Calculated properties

| compound | symmetry | functional | result |
|---|---|---|---|
| Ta3NbMn8 | P3m1 | r²SCAN | field gradient Vzz (Nb) -3.63 ×10²¹ V/m²; field gradient's asymmetry (Nb) 0.88; quadrupole coupling size (Nb) 28.1 MHz; highest NQR line (Nb) 4.36 MHz |
| In4MgLaO8 | R3m, rhombohedral | r²SCAN | field gradient Vzz (La) 3.99 ×10²¹ V/m²; field gradient's asymmetry (La) 0.00; quadrupole coupling size (La) 19.9 MHz; highest NQR line (La) 4.26 MHz; field gradient Vzz (Mg) -0.65 ×10²¹ V/m²; field gradient's asymmetry (Mg) 0.00 |
| Tl5Sr4Ba | P4/mmm, tetragonal | r²SCAN | field gradient Vzz (Ba) -3.80 ×10²¹ V/m²; field gradient's asymmetry (Ba) 0.00; quadrupole coupling size (Ba) 21.7 MHz; highest NQR line (Ba) 10.8 MHz |
| C6H8FeKN3O10 | P2/c, monoclinic | r2SCAN+U+rVV10 | field gradient Vzz (K) 1.15 ×10²¹ V/m²; field gradient's asymmetry (K) 0.13; quadrupole coupling size (K) 1.67 MHz; highest NQR line (K) 0.838 MHz; field gradient Vzz (Fe) 22.6 ×10²¹ V/m²; field gradient's asymmetry (Fe) 0.11 |
| CrNiAl2 | P4/mmm | r²SCAN | field gradient Vzz (Cr) 2.16 ×10²¹ V/m²; field gradient's asymmetry (Cr) 0.00; quadrupole coupling size (Cr) 7.83 MHz; highest NQR line (Cr) 3.92 MHz; field gradient Vzz (Ni) 2.78 ×10²¹ V/m²; field gradient's asymmetry (Ni) 0.00 |
| Mg2FeWO6 | P21/c | r2SCAN+U | field gradient Vzz (Mg) -1.86 ×10²¹ V/m²; field gradient's asymmetry (Mg) 0.31; quadrupole coupling size (Mg) 8.97 MHz; highest NQR line (Mg) 2.64 MHz; field gradient Vzz (Fe) 11.0 ×10²¹ V/m²; field gradient's asymmetry (Fe) 0.56 |
| AgIn3As2Te2 | P-4m2 | r2SCAN+rVV10 | field gradient Vzz (Te) -29.9 ×10²¹ V/m²; field gradient's asymmetry (Te) 0.32 |
| Al3CoHf2 | P63/mmc, hexagonal | r²SCAN | field gradient Vzz (Hf) 0.67 ×10²¹ V/m²; field gradient's asymmetry (Hf) 0.00; quadrupole coupling size (Hf) 54.4 MHz; highest NQR line (Hf) 11.7 MHz; field gradient Vzz (Co) 2.67 ×10²¹ V/m²; field gradient's asymmetry (Co) 0.00 |
| Au2Sr2SbP | P-6m2, hexagonal | r2SCAN+rVV10 | field gradient Vzz (Sr) -0.01 ×10²¹ V/m²; field gradient Vzz (Sb) -14.7 ×10²¹ V/m²; field gradient's asymmetry (Sb) 0.00; quadrupole coupling size (Sb) 192 MHz; highest NQR line (Sb) 57.7 MHz; field gradient Vzz (P) -8.82 ×10²¹ V/m² |
| Sc3TiRu4 | R-3m | r²SCAN | field gradient Vzz (Ti) -0.17 ×10²¹ V/m²; field gradient's asymmetry (Ti) 0.00; quadrupole coupling size (Ti) 1.01 MHz; highest NQR line (Ti) 0.217 MHz |
| Al2AuPtCa | P4/nmm, tetragonal | r²SCAN | field gradient Vzz (Ca) 1.25 ×10²¹ V/m²; field gradient's asymmetry (Ca) 0.00; quadrupole coupling size (Ca) 1.24 MHz; highest NQR line (Ca) 0.265 MHz |
| RuHfGe | P-62m, hexagonal | r²SCAN | field gradient Vzz (Hf) -7.47 ×10²¹ V/m²; field gradient's asymmetry (Hf) 0.27; quadrupole coupling size (Hf) 609 MHz; highest NQR line (Hf) 129 MHz; field gradient Vzz (Ru) 2.28 ×10²¹ V/m²; field gradient's asymmetry (Ru) 0.18 |
| HfTa4Ru5 | P4/mmm | r²SCAN | field gradient Vzz (Hf) -3.73 ×10²¹ V/m²; field gradient's asymmetry (Hf) 0.00; quadrupole coupling size (Hf) 304 MHz; highest NQR line (Hf) 65.1 MHz |
| VMnS3 | P21/m, monoclinic | r²SCAN | field gradient Vzz (Mn) -0.20 ×10²¹ V/m²; field gradient's asymmetry (Mn) 0.37; quadrupole coupling size (Mn) 1.63 MHz; highest NQR line (Mn) 0.475 MHz; field gradient Vzz (V) 2.00 ×10²¹ V/m²; field gradient's asymmetry (V) 0.57 |
| Ra2AmNbO6 | Fm-3m | r²SCAN | field gradient Vzz (Ra) -0.68 ×10²¹ V/m²; field gradient's asymmetry (Ra) 0.00; field gradient Vzz (Nb) 3.48 ×10²¹ V/m²; field gradient's asymmetry (Nb) 0.00; quadrupole coupling size (Nb) 26.9 MHz; highest NQR line (Nb) 4.49 MHz |
| RuAlSrO6 | P312, trigonal | r²SCAN | field gradient Vzz (Sr) -1.86 ×10²¹ V/m²; field gradient's asymmetry (Sr) 0.00; quadrupole coupling size (Sr) 13.7 MHz; highest NQR line (Sr) 2.29 MHz; field gradient Vzz (Al) -0.141 ×10²¹ V/m²; field gradient's asymmetry (Al) 0.00 |
| AuAgTeS3 | P21/m, monoclinic | r²SCAN | field gradient Vzz (Ag) -9.18 ×10²¹ V/m²; field gradient's asymmetry (Ag) 0.40; field gradient Vzz (Te) -81.9 ×10²¹ V/m²; field gradient's asymmetry (Te) 0.35 |
| CdIrCa2N | P4/mmm, tetragonal | r²SCAN | field gradient Vzz (N) -3.24 ×10²¹ V/m²; field gradient's asymmetry (N) 0.00; quadrupole coupling size (N) 1.60 MHz; highest NQR line (N) 1.20 MHz |
| InSr5Se6 | C2/m, monoclinic | r2SCAN+rVV10 | field gradient Vzz (In) -0.14 ×10²¹ V/m²; field gradient's asymmetry (In) 0.13; quadrupole coupling size (In) 2.60 MHz; highest NQR line (In) 0.433 MHz |
| bromotrifluoromethane | P21/c, monoclinic | r2SCAN+rVV10 | field gradient Vzz (C) -1.47 ×10²¹ V/m²; field gradient's asymmetry (C) 0.01; field gradient Vzz (Br) 82.4 ×10²¹ V/m²; field gradient's asymmetry (Br) 0.01; quadrupole coupling size (Br) 615 MHz; highest NQR line (Br) 307 MHz |
| TlNiMo2O8 | P-3m1 | r2SCAN+U | field gradient Vzz (Mo) 6.85 ×10²¹ V/m²; field gradient's asymmetry (Mo) 0.03; quadrupole coupling size (Mo) 3.64 MHz; highest NQR line (Mo) 1.09 MHz |
| Rh6NbHf | P4/mmm, tetragonal | r²SCAN | field gradient Vzz (Hf) 1.27 ×10²¹ V/m²; field gradient's asymmetry (Hf) 0.00; quadrupole coupling size (Hf) 104 MHz; highest NQR line (Hf) 22.2 MHz; field gradient Vzz (Nb) -0.36 ×10²¹ V/m²; field gradient's asymmetry (Nb) 0.00 |
| BaAgCoF6 | P1 | r2SCAN+U | field gradient Vzz (Ag) -1.35 ×10²¹ V/m²; field gradient's asymmetry (Ag) 0.79; field gradient Vzz (Ba) 1.69 ×10²¹ V/m²; field gradient's asymmetry (Ba) 0.82; quadrupole coupling size (Ba) 9.63 MHz; highest NQR line (Ba) 5.33 MHz |
| Co2La3Ge7 | Cmmm, orthorhombic | r²SCAN | field gradient Vzz (Co) -3.25 ×10²¹ V/m²; field gradient's asymmetry (Co) 0.26; quadrupole coupling size (Co) 33.1 MHz; highest NQR line (Co) 7.03 MHz |
| La2PdZn3Ge4 | P-4m2 | r²SCAN | field gradient Vzz (La) -2.68 ×10²¹ V/m²; field gradient's asymmetry (La) 0.85; quadrupole coupling size (La) 13.4 MHz; highest NQR line (La) 2.64 MHz; field gradient Vzz (Pd) -2.39 ×10²¹ V/m²; field gradient's asymmetry (Pd) 0.00 |
| InZnMg2 | Pmmm, orthorhombic | r²SCAN | field gradient Vzz (Mg) 0.17 ×10²¹ V/m²; field gradient's asymmetry (Mg) 0.00; quadrupole coupling size (Mg) 0.827 MHz; highest NQR line (Mg) 0.248 MHz; field gradient Vzz (Zn) -0.71 ×10²¹ V/m²; field gradient's asymmetry (Zn) 0.74 |
| C17H13N | C2/c | r2SCAN+rVV10 | field gradient Vzz (N) -9.57 ×10²¹ V/m²; field gradient's asymmetry (N) 0.33; quadrupole coupling size (N) 4.73 MHz; highest NQR line (N) 3.94 MHz |
| Zn2FrF6 | P-31m, trigonal | r²SCAN | field gradient Vzz (F) 11.3 ×10²¹ V/m²; field gradient's asymmetry (F) 0.54 |
| NiZr3Sc3Te2 | P-62m, hexagonal | r²SCAN | field gradient Vzz (Te) -9.48 ×10²¹ V/m²; field gradient's asymmetry (Te) 0.01 |
| GaIn2LiI4 | P2/m, monoclinic | r2SCAN+rVV10 | field gradient Vzz (Li) 0.008 ×10²¹ V/m²; field gradient's asymmetry (Li) 0.49; quadrupole coupling size (Li) 0.0078 MHz; highest NQR line (Li) 0.004 MHz; field gradient Vzz (Ga) 0.44 ×10²¹ V/m²; field gradient's asymmetry (Ga) 0.80 |
| RuMn2Hf3 | Cmmm, orthorhombic | r²SCAN | field gradient Vzz (Ru) -1.25 ×10²¹ V/m²; field gradient's asymmetry (Ru) 0.34; quadrupole coupling size (Ru) 13.9 MHz; highest NQR line (Ru) 4.09 MHz |
| AgPd2Ca8 | Cm, monoclinic | r²SCAN | field gradient Vzz (Pd) -6.11 ×10²¹ V/m²; field gradient's asymmetry (Pd) 0.37; quadrupole coupling size (Pd) 97.6 MHz; highest NQR line (Pd) 28.5 MHz; field gradient Vzz (Ag) -4.43 ×10²¹ V/m²; field gradient's asymmetry (Ag) 0.80 |